Calculated properties

KBa<sub>4</sub>PbGe<sub>2</sub> [I4/mcm, tetragonal] by DFT (r2SCAN) => D<sub>calc</sub> 4.77 g/cc, signed distance to the hull of all other phases (positive above) 26 meV per atom, cohesive energy per atom 3.06 eV/atom, density of states at the Fermi energy 0.31 per eV per atom
Li<sub>2</sub>BeOF<sub>2</sub> [R3m, rhombohedral] by PBE0 => average volume per atom 8 A^3/atom
1T-Gd<sub>2</sub>CBr<sub>2</sub> by r2SCAN+rVV10 => sliding barrier ΔE<sub>slide</sub> 1.18 meV/Å^2, sliding barrier ΔE<sub>slide</sub> (larger value if there are two inequivalent gaps) 1.18 meV/Å^2
SrMgN2 [P63/mmc] by DFT (r2SCAN) => average volume per atom 14 A^3/atom
CsAuF3 [I4/mcm] by r2SCAN+rVV10 => average volume per atom 19 A^3/atom
NaMnN<sub>2</sub> [I-42d, tetragonal] by DFT (r2SCAN) => largest atom-resolved magnetic moment 1.48 μB, magnetization 0.00 T, abs(P(E<sub>F</sub>)) 0.0 %, energetic preference for ferromagnetism over the lowest-lying alternative ordering -24 meV per magnetic atom
PtZnGa [F-43m] by DFT (r2SCAN) => net magnetic moment μ 0.0 μ_B/atom
Sr3Fe2O7 [Cmcm] by DFT (r2SCAN) => D<sub>calc</sub> 5.48 g/cc, signed distance to the hull of all other phases (positive above) 0 meV per atom, cohesive energy per atom 5.31 eV/atom, density of states at the Fermi energy 0.08 per eV per atom